[DFT-r2SCAN] AgPd2F6 (P42/mnm): hull distance = 42 meV/atom, cohesive energy E_c = 3.20 eV per atom, crystal density = 5.63 g/cm^3